Relaxed structures from a DFT study of interstitial H near the interface of orthorhombic HfO2(100) on amorphous Al2O3

They can include metastable forms and reference structures, such as a clean host or a free molecule. Learned potentials proposed many of the starting structures, and made any amorphous part.

A periodic cell (Al108HHf100O362, charge +1), relaxed in HSE06:
571
Lattice="11.312 11.2991 0 -11.2096 11.2991 0 0 0 24.4026" pbc="T T T"
O -4.118 15.25 0.042
O 7.144 15.255 0.05
O -7.651 8.151 0.111
O 3.617 8.152 0.11
O -3.78 8.682 0.118
O 7.474 8.686 0.124
O -6.769 10.738 0.09
O 4.497 10.734 0.093
O -5.023 12.888 0.09
O 6.242 12.888 0.096
O 1.426 14.701 0.149
O 1.391 3.404 0.161
O -2.668 6.105 0.161
O -6.53 15.774 0.234
O 4.732 15.775 0.235
O -2.618 17.4 0.157
O -1.211 10.056 0.369
O 10.05 10.052 0.37
O -0.168 6.465 0.525
O -9.445 10.96 0.527
O 1.823 10.963 0.527
O -2.261 13.481 0.483
O 9.001 13.488 0.483
O -0.118 17.761 0.523
Hf -4.857 11.058 0.931
Hf 6.405 11.059 0.939
Hf -2.427 4.247 1.135
Hf 4.136 6.367 1.051
Hf -9.304 12.959 1.119
Hf 1.952 12.965 1.118
Hf -2.378 15.54 1.13
Hf 4.187 17.668 1.051
Hf -0.2 8.334 1.211
Hf -0.148 19.63 1.21
Hf 1.07 5.067 1.41
Hf 1.12 16.365 1.408
Hf -3.735 7.199 1.499
Hf -8.014 9.698 1.455
Hf 3.247 9.696 1.458
Hf -1.367 11.923 1.543
Hf 9.895 11.927 1.543
Hf -5.685 14.325 1.455
Hf 5.574 14.327 1.458
Hf -3.684 18.496 1.499
O -7.442 13.103 1.821
O 3.817 13.103 1.816
O -3.112 10.907 1.968
O 8.151 10.908 1.967
O -0.658 4.033 2.075
O 1.54 8.559 2.07
O -0.608 15.33 2.072
O 1.592 19.857 2.068
O -5.355 6.164 2.23
O 5.906 6.164 2.228
O -1.831 7.907 2.406
O -1.779 19.205 2.404
O 0.434 1.152 2.482
O 2.803 5.63 2.513
O -6.171 10.179 2.454
O 5.09 10.178 2.456
O 0.486 12.448 2.482
O -3.911 14.705 2.547
O 2.854 16.929 2.515
O 7.349 14.706 2.554
O -7.403 7.967 2.716
O 3.858 7.966 2.716
O -5.16 12.505 2.682
O 6.101 12.504 2.681
O 1.633 3.388 2.764
O -2.919 5.651 2.777
O -0.708 10.234 2.833
O 1.685 14.685 2.756
O -2.867 16.947 2.775
O -0.656 21.536 2.831
O 0.403 6.357 3.121
O -4.166 8.513 3.114
O 7.096 8.513 3.113
O -8.6 10.883 3.131
O 2.662 10.879 3.134
O 0.454 17.657 3.118
O -1.831 13.058 3.215
O 9.429 13.059 3.215
O -6.325 15.227 3.223
O 4.935 15.226 3.226
Hf -2.475 9.622 3.682
Hf 8.787 9.625 3.68
Hf -6.869 11.932 3.701
Hf 4.391 11.931 3.701
Hf -0.146 2.885 3.759
Hf -4.68 5.107 3.841
Hf 2.118 7.395 3.768
Hf -0.094 14.181 3.756
Hf -4.629 16.404 3.84
Hf 2.17 18.696 3.766
Hf 3.069 4.066 4.101
Hf -1.407 6.338 4.066
Hf -5.943 8.613 4.077
Hf 5.318 8.612 4.075
Hf 0.816 10.848 4.09
Hf -10.445 10.854 4.087
Hf -3.674 13.126 4.063
Hf 7.586 13.131 4.065
Hf 3.118 15.367 4.1
Hf -1.356 17.637 4.063
O 0.954 8.812 4.65
O -3.556 11.061 4.629
O 7.701 11.063 4.623
O -8.034 13.305 4.627
O 3.221 13.304 4.62
O 1.004 20.115 4.645
O -1.292 4.309 4.666
O -5.823 6.574 4.704
O 5.442 6.575 4.701
O -1.237 15.608 4.665
O 0.157 1.289 5.112
O 2.415 5.811 5.114
O -2.073 8.079 5.072
O -6.579 10.359 5.102
O 4.682 10.358 5.101
O 0.211 12.585 5.112
O 2.464 17.112 5.117
O -2.022 19.379 5.069
O -4.292 14.826 5.169
O 6.964 14.831 5.181
O -5.425 12.591 5.345
O 5.832 12.594 5.338
O 1.308 3.536 5.381
O -3.197 5.807 5.358
O -7.714 8.09 5.354
O 3.55 8.086 5.355
O -0.927 10.331 5.403
O 10.331 10.334 5.397
O 1.355 14.837 5.374
O -3.142 17.105 5.358
O -0.188 6.546 5.816
O -4.673 8.822 5.809
O 6.589 8.823 5.807
O -9.181 11.05 5.833
O 2.079 11.045 5.835
O -2.407 13.32 5.824
O 8.847 13.324 5.826
O -6.889 15.578 5.845
O 4.365 15.576 5.847
O -0.136 17.849 5.812
Hf -2.552 4.069 6.39
Hf 4.212 6.333 6.383
Hf -0.299 8.594 6.373
Hf -4.775 10.856 6.365
Hf 6.483 10.858 6.358
Hf -9.263 13.081 6.378
Hf 1.996 13.079 6.371
Hf -2.498 15.362 6.384
Hf 4.259 17.635 6.382
Hf -0.246 19.899 6.363
Hf 0.961 5.118 6.709
Hf -3.532 7.385 6.7
Hf 3.247 9.647 6.721
Hf -8.007 9.657 6.72
Hf -1.269 11.904 6.704
Hf 9.992 11.911 6.7
Hf -5.735 14.153 6.728
Hf 5.527 14.153 6.727
Hf 1.01 16.42 6.707
Hf -3.485 18.687 6.693
O -0.73 3.96 7.296
O -5.215 6.224 7.259
O 6.053 6.228 7.254
O 1.526 8.535 7.289
O -2.979 10.771 7.306
O 8.283 10.771 7.291
O -7.444 12.998 7.296
O 3.819 12.987 7.283
O -0.679 15.263 7.307
O 1.577 19.844 7.282
O 0.464 1.115 7.714
O 2.732 5.639 7.694
O -1.765 7.919 7.742
O 0.517 12.409 7.717
O -3.965 14.695 7.741
O 2.781 16.942 7.701
O -1.713 19.226 7.738
O -6.217 10.165 7.776
O 5.044 10.157 7.772
O 7.299 14.695 7.767
O 1.612 3.368 8.024
O -2.849 5.64 7.963
O -7.374 7.917 7.967
O 3.892 7.908 7.972
O -0.646 10.15 7.994
O -5.082 12.436 8.008
O 6.181 12.432 7.995
O 1.667 14.663 8.005
O -2.79 16.936 7.965
O -0.589 21.456 7.988
O 0.438 17.566 8.439
O 0.391 6.247 8.45
O -4.109 8.467 8.453
O 7.162 8.472 8.455
O 2.696 10.742 8.492
O -8.564 10.752 8.491
O 9.428 13.036 8.479
O -1.829 13.051 8.477
O 4.949 15.243 8.481
O -6.305 15.251 8.488
Hf -0.191 2.842 9.014
Hf -4.668 5.125 8.992
Hf 2.12 7.341 8.975
Hf -2.438 9.663 9.044
Hf 8.831 9.681 9.031
Hf -6.832 11.864 9.02
Hf 4.427 11.857 9.002
Hf -0.128 14.131 9.009
Hf -4.599 16.418 8.988
Hf 2.16 18.668 8.963
Hf 3.096 3.979 9.343
Hf -1.418 6.346 9.328
Hf -10.431 10.774 9.274
Hf 0.829 10.751 9.275
Hf 3.142 15.281 9.331
Hf -1.38 17.692 9.311
Hf -5.897 8.524 9.383
Hf 5.372 8.527 9.377
Hf -3.63 13.127 9.398
Hf 7.625 13.129 9.397
O -5.934 6.482 9.821
O 5.367 6.491 9.823
O 0.936 8.749 9.905
O -8.022 13.242 9.925
O 3.252 13.241 9.905
O 0.98 20.074 9.901
O -1.248 4.317 9.98
O -3.57 11.107 9.967
O 7.684 11.099 9.954
O -1.086 15.671 10.03
O 2.451 5.707 10.219
O 2.455 17.013 10.216
O 0.194 1.196 10.28
O 0.248 12.472 10.284
O -4.169 14.875 10.326
O -2.007 8.071 10.386
O 6.984 14.854 10.373
O -1.979 19.411 10.39
O -3.243 5.834 10.517
O -6.542 10.291 10.483
O 4.724 10.291 10.487
O -3.15 17.142 10.526
O -7.771 8.014 10.626
O 3.512 8.02 10.625
O -0.998 10.374 10.587
O 10.263 10.403 10.59
O 1.373 14.727 10.643
O 1.303 3.461 10.69
O -5.486 12.633 10.685
O 5.775 12.608 10.658
O -4.532 8.842 10.996
O 6.706 8.835 11.026
O -2.321 13.333 11.145
O -0.168 17.951 11.117
O -0.198 6.569 11.169
O -9.174 10.877 11.177
O 2.101 10.871 11.172
O 8.88 13.311 11.155
O -6.86 15.511 11.214
O 4.364 15.526 11.209
Hf 1.93 12.848 11.477
Hf -9.345 12.853 11.492
Hf -2.666 4.134 11.632
Hf 4.09 6.245 11.594
Hf -0.264 8.693 11.604
Hf -2.58 15.422 11.638
Hf 4.094 17.543 11.611
Hf -0.217 20.035 11.616
Hf -4.778 10.799 11.67
Hf 6.495 10.802 11.664
Hf 0.802 16.371 11.687
Hf 0.799 5.02 11.88
Hf -3.441 7.366 11.934
Hf -3.378 18.663 11.94
Hf -7.912 9.488 12.081
Hf 3.381 9.499 12.066
Hf -1.223 11.908 12.137
Hf 5.422 14.035 12.108
Hf 10.017 11.91 12.151
Hf -5.905 14.007 12.206
O -5.403 6.769 12.318
O 5.883 6.762 12.344
O -0.861 4.086 12.641
O 2.367 5.886 12.705
O -2.87 10.647 12.673
O 8.383 10.617 12.68
O -7.825 13.253 12.737
O 3.478 13.286 12.685
O -0.696 15.421 12.662
O 2.314 17.068 12.734
O 1.479 8.483 12.757
O 1.517 19.768 12.755
O 0.392 1.625 12.9
O 0.47 12.944 12.904
O -4.117 14.649 12.926
O 7.146 14.679 12.949
O -2.964 5.675 13.081
O -1.638 8.046 13.077
O -6.099 9.715 13.147
O -0.204 10.297 13.052
O -2.9 16.955 13.083
O -1.578 19.339 13.099
O -0.158 21.604 13.083
O 5.186 9.791 13.193
O -5.156 12.184 13.179
O 6.139 12.227 13.156
O -7.501 7.602 13.367
O 3.8 7.692 13.375
Al -5.682 7.757 13.849
O -3.92 8.215 13.797
O 7.35 8.179 13.84
O -1.866 1.934 13.895
Al -0.332 2.95 13.932
O 1.358 3.86 13.876
Al 5.587 7.75 13.88
O -8.42 10.382 13.868
O 2.837 10.405 13.851
O -1.806 13.281 13.888
Al 2.111 7.119 14.011
Al -2.636 9.464 14.034
Al -0.268 14.265 13.974
Al 2.109 18.383 14.025
Al 8.633 9.448 14.051
Al 1.173 9.836 14.118
O -6.807 15.047 14.127
Al 2.866 2.87 14.165
Al 3.022 14.111 14.166
O 4.481 15.05 14.179
Al 1.225 21.162 14.17
Al -3.322 14.025 14.347
Al 7.946 14.006 14.344
O 1.478 14.903 14.316
O 0.315 6.347 14.435
O 0.356 17.628 14.494
Al -3.616 5.696 14.723
Al -1.148 7.299 14.677
Al -3.576 17.039 14.715
Al -1.084 18.608 14.721
O -5.359 6.053 14.779
O 5.879 6.072 14.794
Al -4.844 11.62 14.805
Al 6.434 11.615 14.768
Al 4.175 9.918 14.94
Al -7.086 9.91 14.985
Al 4.452 5.121 15.188
O -3.516 10.501 15.233
O 7.719 10.482 15.231
Al 4.497 16.459 15.194
O 2.752 5.787 15.323
O 1.637 8.392 15.253
O -1.271 8.993 15.34
O 1.62 19.687 15.258
O -3.193 4.104 15.414
Al 0.967 4.94 15.38
O 2.9 12.885 15.438
O -3.23 15.437 15.409
O 2.795 17.116 15.358
O -1.232 20.308 15.371
O -6.055 8.47 15.454
O 5.174 8.504 15.48
O 0.729 10.902 15.547
H 3.788 12.458 15.524
O -4.238 13.09 15.468
O 7.017 13.082 15.465
O -8.924 13.399 15.531
Al 0.985 16.24 15.459
O -0.491 3.839 15.574
O -10.509 10.934 15.605
O -0.535 15.218 15.595
O -2.385 6.567 15.702
O -2.339 17.865 15.729
O -6.224 11.276 15.774
O 5.014 11.323 15.758
O -8.061 9.921 16.503
Al -0.323 9.9 16.526
O 3.115 10.079 16.492
Al 1.861 11.862 16.521
Al -9.588 12.194 16.499
Al -1.949 15.324 16.643
Al -0.256 21.223 16.557
Al -1.914 3.947 16.659
O 4.414 4.854 16.94
Al 2.214 8.634 16.91
Al -3.1 10.268 16.931
Al 8.158 10.254 16.925
O 4.464 16.158 16.946
Al 2.239 19.911 16.917
Al -5.181 8.106 16.956
Al 6.049 8.1 16.977
O 1.164 5.238 17.195
Al -3.911 13.275 17.163
Al 7.349 13.274 17.16
O -2.16 13.631 17.218
O 1.219 16.492 17.25
O -2.224 2.297 17.297
O -3.443 8.593 17.286
O 7.779 8.594 17.307
O -4.641 6.427 17.405
O 9.749 10.842 17.411
O -1.486 10.873 17.391
O -4.624 17.738 17.419
Al 2.914 5.669 17.455
Al -6.945 10.969 17.465
Al 4.383 10.959 17.527
Al 2.964 16.96 17.473
Al -2.736 6.859 17.629
O 0.628 12.604 17.626
O 3.123 7.399 17.714
O -3.939 11.594 17.745
O 7.272 11.577 17.719
Al -2.717 18.165 17.67
O 0.437 1.357 17.751
O 0.724 9.175 17.76
O -8.429 11.968 17.831
O 3.122 18.674 17.761
O 0.75 20.436 17.783
O -5.943 9.383 17.881
O 5.272 9.389 17.887
O 2.95 12.01 17.912
O -4.789 14.501 17.887
O 6.452 14.493 17.874
Al -5.302 16.132 17.898
Al 5.962 16.134 17.895
O -2.276 5.069 17.97
O -2.322 16.372 17.998
Al -1.061 12.527 18.069
O -0.973 7.172 18.212
O -0.936 18.422 18.249
Al 10.091 12.451 18.268
Al 0.207 5.868 18.555
Al 0.263 17.138 18.603
O -6.183 11.563 18.997
O 5.113 11.535 19.066
Al -9.572 12.416 19.151
Al 1.715 12.413 19.157
O 3.11 5.372 19.276
Al 0.049 8.346 19.272
O 3.148 16.648 19.292
Al 0.081 19.62 19.282
O 1.228 7.021 19.423
Al -4.338 11.395 19.459
Al 6.963 11.417 19.459
O 1.251 18.29 19.489
Al -6.29 9.216 19.572
Al 5 9.25 19.61
O 1.676 2.877 19.707
O -3.308 6.799 19.703
Al 3.059 7.258 19.74
O -1.048 13.365 19.674
O 1.705 14.16 19.697
O -5.371 16.235 19.662
O 5.88 16.231 19.657
O -3.273 18.11 19.712
Al 3.093 18.54 19.75
O -1.091 2.169 19.772
O -0.438 4.779 19.775
O -6.297 7.475 19.845
O 4.978 7.501 19.844
O -8.063 9.19 19.819
O 3.216 9.216 19.813
O -0.427 16.012 19.758
Al -2.25 5.155 19.946
O 0.542 11.158 19.931
O 8.856 11.523 19.911
Al -2.227 16.431 19.946
O -10.729 11.171 19.958
O -1.463 8.887 20.121
O -2.516 11.446 20.081
O -1.435 20.189 20.117
Al 3.052 3.903 20.214
Al 3.088 15.183 20.224
O -3.18 3.726 20.303
Al -4.985 6.454 20.324
Al 6.269 6.46 20.329
O -4.868 9.963 20.337
O 6.468 9.973 20.342
O -4.453 12.926 20.337
O -6.778 14.141 20.3
O 4.483 14.131 20.308
O -3.113 14.973 20.3
Al 0.103 3.244 20.401
Al -6.775 12.389 20.424
O 6.859 12.934 20.353
Al 0.107 14.475 20.372
O -8.463 11.879 20.498
O 2.791 11.887 20.533
Al 4.477 12.385 20.458
Al -4.959 14.673 20.455
Al 6.301 14.681 20.466
Al -1.047 10.576 20.643
Al 10.236 10.559 20.648
Al -2.65 13.243 20.601
Al 8.637 13.321 20.619
Al -9.211 10.233 20.729
Al 2.049 10.232 20.738
O 0.83 8.927 20.95
O 0.852 20.242 20.956
Al -2.392 7.692 21.126
Al -2.344 18.984 21.132
O -1.982 5.997 21.562
O -1.938 17.283 21.553
O 3.025 7.173 21.776
O 3.065 18.466 21.789
O 2.52 4.304 21.911
O -6.219 11.608 21.946
O 2.551 15.582 21.914
O -3.547 8.7 22.032
O 7.716 8.694 22.047
O 5.047 11.599 21.958
O 0.233 2.78 22.105
O -4.877 6.246 22.061
Al -4.95 10.262 22.085
Al 6.321 10.263 22.095
O 0.254 14.036 22.078
O -4.831 17.547 22.064
O -5.012 14.814 22.266
O 6.253 14.808 22.275
O 0.468 6.352 22.427
Al 0.275 8.109 22.39
O -8.494 10.084 22.404
O 2.769 10.081 22.41
O -0.97 10.551 22.393
O 10.249 10.559 22.395
O -2.504 13.359 22.374
O 8.768 13.373 22.385
O 0.516 17.633 22.429
Al 0.333 19.389 22.391
O -5.986 8.874 22.543
O 5.276 8.874 22.525
Al 2.127 5.904 22.627
Al 2.175 17.187 22.632
Al -7.685 8.538 22.79
Al 3.578 8.537 22.791
Al 1.806 2.994 22.898
O -1.43 7.986 22.892
Al 1.824 14.272 22.887
O -1.376 19.275 22.883
Al -4.7 7.763 23.1
Al 6.558 7.763 23.104
Al -7.567 11.454 23.094
Al 3.69 11.451 23.106
Al -1.237 6.006 23.285
Al -1.19 17.293 23.279
Al -1.099 2.484 23.401
Al -2.445 9.566 23.39
Al 8.817 9.564 23.393
O -3.853 10.849 23.378
O 7.414 10.853 23.381
O -8.473 12.914 23.398
O 2.78 12.911 23.393
Al -3.952 13.784 23.362
Al -1.068 13.768 23.397
Al 7.323 13.786 23.381
Al -5.183 16.268 23.389
Al 6.081 16.27 23.391
O -1.253 4.231 23.772
O 0.826 8.916 23.821
Al 0.273 10.659 23.795
O -1.207 15.519 23.763
O 0.871 20.215 23.814
Al 0.317 21.957 23.792
O -0.142 1.115 24.214
O -0.089 12.414 24.217
O -5.363 6.667 24.319
O 5.897 6.665 24.32
O 2.426 5.827 24.351
O 2.477 17.12 24.355
